Computed values

Co6CdHg2Si3 (space group Cmmm) by PBEsol => theoretical density 10.63 g/cm^3, ⟨d_NN⟩ 2.432 angstrom, cell length a 3.883 angstrom, b-axis length 11.65 angstrom, lattice parameter c 6.570 angstrom, average nearest-neighbor distance at the 12-coordinate Hg site 2.770 angstrom
Ba2Ca4TiO8 (space group I4/mmm) by r²SCAN => theoretical density 4.106 g/cm^3, ⟨d_NN⟩ 2.272 angstrom, cell length a 6.994 angstrom, lattice parameter c 10.10 angstrom, average nearest-neighbor distance at the 6-coordinate Ca site 2.515 angstrom
MgHg4Zn3Se8 (space group P3m1) by HSE06 => theoretical density 6.440 g/cm^3, ⟨d_NN⟩ 2.545 angstrom, cell length a 4.217 angstrom, lattice parameter c 27.70 angstrom, average nearest-neighbor distance at the 4-coordinate Se site 2.590 angstrom
CdHfO3 (space group R32), R3 order with 12% unlike pairs by HSE06 => theoretical density 8.149 g/cm^3, ⟨d_NN⟩ 2.074 angstrom, cell length a 5.587 angstrom, lattice parameter c 30.66 angstrom
RuTeCl (space group P-1), P-1 order with 62% unlike pairs by r2SCAN+rVV10 => theoretical density 6.293 g/cm^3, ⟨d_NN⟩ 2.434 angstrom, cell length a 6.766 angstrom, b-axis length 6.828 angstrom, lattice parameter c 6.860 angstrom
Cd4BeS5 (space group R3m) by r²SCAN => theoretical density 4.428 g/cm^3, ⟨d_NN⟩ 2.410 angstrom, cell length a 4.008 angstrom, lattice parameter c 50.06 angstrom, average nearest-neighbor distance at the 4-coordinate Be site 2.302 angstrom
Mg2RuFeO6 (space group R3), R3 order with 77% unlike pairs by r²SCAN (remark: doubtful) => theoretical density 4.900 g/cm^3, ⟨d_NN⟩ 1.962 angstrom, cell length a 5.085 angstrom, lattice parameter c 27.38 angstrom
Mn5Au3 (space group P4/mmm) by PBEsol (remark: not the ground state) => theoretical density 12.20 g/cm^3, ⟨d_NN⟩ 2.671 angstrom, cell length a 2.865 angstrom, lattice parameter c 14.35 angstrom, average nearest-neighbor distance at the 12-coordinate Mn site 2.746 angstrom
Cu2CdSnS4 (space group Ama2) by r²SCAN => theoretical density 4.723 g/cm^3, ⟨d_NN⟩ 2.333 angstrom, cell length a 7.868 angstrom, b-axis length 7.858 angstrom, lattice parameter c 11.06 angstrom [experiment: Cu2CdSnS4 (tetragonal, I-42m): density = 4.77 g/cm³ (calculated from X-ray cell)]
α-B2O3 (space group P3121), started as P31 by PBEsol => theoretical density 2.537 g/cm^3, ⟨d_NN⟩ 1.372 angstrom, cell length a 4.351 angstrom, lattice parameter c 8.339 angstrom, shortest B nearest-neighbor distance 1.369 angstrom [experiment: density = 2.56 g/cm³ (B2O3-I (hexagonal)), a = 4.336, c = 8.34 Å]
CaYCo2Ga (space group Imm2) by r²SCAN => theoretical density 5.744 g/cm^3, ⟨d_NN⟩ 2.571 angstrom, cell length a 3.959 angstrom, b-axis length 5.350 angstrom, lattice parameter c 8.642 angstrom, average nearest-neighbor distance at the 10-coordinate Co site 2.786 angstrom
V2TiReS8 (space group Pm) by r2SCAN+D3(BJ) => theoretical density 4.668 g/cm^3, ⟨d_NN⟩ 2.352 angstrom, cell length a 6.344 angstrom, b-axis length 12.06 angstrom, lattice parameter c 6.356 angstrom, lattice parameter β (conventional cell) 119.9 °
Zn2AgGaSe4 (space group Amm2) by r²SCAN => theoretical density 5.348 g/cm^3, ⟨d_NN⟩ 2.422 angstrom, cell length a 4.054 angstrom, b-axis length 8.228 angstrom, lattice parameter c 11.62 angstrom, average nearest-neighbor distance at the 4-coordinate Ag site 2.558 angstrom
Sr2NiSO6 (space group I4/m) by r²SCAN => theoretical density 5.626 g/cm^3, ⟨d_NN⟩ 1.915 angstrom, cell length a 5.320 angstrom, lattice parameter c 7.550 angstrom, average nearest-neighbor distance at the 6-coordinate S site 1.693 angstrom
BeHg3S4 (space group P-43m), +1.2% biaxial strain in the (001) plane by HSE06 => theoretical density 6.765 g/cm^3, ⟨d_NN⟩ 2.308 angstrom, minimum first-shell distance around Hg 2.565 angstrom, d_max from Hg to its first coordination shell 2.572 angstrom, out-of-plane strain ε_⊥ for the (001) orientation -1.551 %
In4AlN3Sb2 (space group Cm) by r²SCAN => theoretical density 6.196 g/cm^3, ⟨d_NN⟩ 2.218 angstrom, cell length a 11.60 angstrom, b-axis length 3.339 angstrom, lattice parameter c 11.54 angstrom, lattice parameter β (conventional cell) 112.3 °